DFT results

MoCp(CO)2(NO) adsorbed on Mo(110) by detailed balance with unit sticking on rev-vdW-DF2 (remark: this method missed its lab check on binding energies; some starts fell apart, so it may be short-lived) -> log10 of the desorption rate constant in s⁻¹ (200 °C) -44.8, log10 of the desorption rate constant in s⁻¹ (300 °C) -33.3, log10 of the desorption rate constant in s⁻¹ (400 °C) -25.3
AlHF2 adsorbed on Ru(0001) by detailed balance with unit sticking on r2SCAN+rVV10//rev-vdW-DF2 (remark: the same calculation in rev-vdW-DF2 missed its lab check on binding energies) -> log10 of the desorption rate constant in s⁻¹ (200 °C) -13.3, log10 of the desorption rate constant in s⁻¹ (300 °C) -8.1, log10 of the desorption rate constant in s⁻¹ (400 °C) -4.5